NbW3C4 in Cmm2 was studied in revTPSS, where its volume equals 10.6 Å³/atom.
Within HSE06+BSE, TaInY2O7 in Ama2 is found to have a binding energy of the lowest direct exciton of 0.610 eV and a refractive index at 589 nm with excitons of 2.125.
SnCs2GeF2Br4 in Pm was studied in WC, where its electron effective mass equals 0.56 m_e.
In2AuAgZr8 in C2/m was studied in PBEsol, where its longitudinal speed of sound in a polycrystal equals 4.261 km/s, its transverse speed of sound in a polycrystal equals 2.062 km/s and its elastic Debye temperature equals 250.7 K.
AgLaSSe in R-3m was studied in PBEsol (remark: without LO-TO splitting), where its highest zone-center phonon equals 272 cm-1.
Within PBEsol, ZrGaAl2 in I4/mmm is found to have a density of states within about 0.2 eV of the Fermi level of 0.310 states/eV per atom and a mean Fermi velocity of 6.672 10⁵ m/s.
Within TM, TaZrSi in P4/nmm is found to have a formation energy of -0.81 eV/atom.
CaSn2Te3 in P-3m1 was studied in r2SCAN, where its formation energy equals -0.78 eV/atom.
SnAlTi4C2 in P-6m2 was studied in PBEsol, where its resistivity at 300 K equals 14.7 μΩ cm.
Zr2PbGeS6Se2 in Cm was studied in r²SCAN+D3(BJ), where its hole mass (harmonic mean over directions) equals 0.440 m_e and its highest zone-centre vibration of the computed cell equals 532.3 cm⁻¹.
Rh2Ti2La in Fmmm was studied in r2SCAN, where its volume equals 19.9 Å³/atom.
Within r2SCAN, PbSn2Si in P3m1 (remark: without LO-TO splitting) is found to have a highest zone-center phonon of 404 cm-1.